Calculated properties

According to PBEsol on r2SCAN geometries, Pt_Hf substitutional defect in amorphous Hf41Si11N48 (mean over sites) (remark: not checked against measurements; a learned potential made the glass; some hops don't start from their lowest state; some hops end in hardly any well; sites were chosen for an easy hop of the host's atom) has an activation barrier for a jump into an adjacent vacant Hf site of 1.16 eV.